* K4UO5 [P-1]: HSE06 ΔE_f -2.36 eV per atom
* V6Si5 [Ibam]: r2SCAN average formation energy E_f for a vacancy set 1.81 eV
* UPd2Ge2 [I4/mmm]: r2SCAN volume 18.5 Å3/atom
* IrPr2Si2 [C2/m]: r2SCAN ΔE_f -0.91 eV per atom
* lutetium gallium garnet [Ia-3d]: HSE06 ΔE_f -2.64 eV per atom
* LiReO2F4 [P-421m]: r2SCAN+rVV10 ΔE_f -2.45 eV per atom
* IrRu3 [P6_3/mmc]: r2SCAN volume 13.7 Å3/atom
* jacutingaite (Pt2HgSe3): r2SCAN+rVV10 elongation of the Wulff shape 1, equilibrium crystal shape (ECS) flatness 2.26, fractional area of the dominant set of symmetry-equivalent faces on the Wulff polyhedron 40 %, average surface energy γ_avg of the Wulff particle 0.798 J/m^2, ΔE_f (5 nm particle) -0.275 eV per atom, Wulff crystal sphericity 0.85
* V4FeNiO12 [P-1]: r2SCAN mass density 4.22 g cm⁻³, energy above the lowest-energy combination of other phases 31 meV per atom, crystal binding energy relative to isolated atoms 5.71 eV per atom
* PdCeSb [P6_3/mmc]: r2SCAN (remark: the magnetic order is undecided) largest atom-resolved magnetic moment 1.05 μ_B, μ_0M 0.00 T, min(E_non-FM) − E_FM -1 meV per magnetic atom [expt.: PdCeSb (phase not stated): ordered moment = 0.9 μB (for Ce, low temperature), saturation moment per atom = 0.4 μB]
* AgSn2Te3 [Immm]: r2SCAN+rVV10 ΔE_f -0.22 eV per atom
* AgY3N [Pm-3m]: r2SCAN shear elastic modulus 47 GPa, Young's modulus (Y) 120 GPa
* Sm2B4O9 [P-1]: r2SCAN static relative permittivity ε_r screening a point charge 10.6
* BeZn3O4 [I-42m]: HSE06 calculated min. direct gap 3.38 eV
* InB3O6 [C2]: G0W0 with the Bethe-Salpeter equation (from r2SCAN) (remark: estimated for the indirect exciton, with the direct one at 6.20 eV) calculated optical gap E_opt from G_0W_0 plus the Bethe-Salpeter equation 5.83 eV
* GaFeNiO4 [P4_122]: r2SCAN total magnetic moment per atom 0.00 μ_B/atom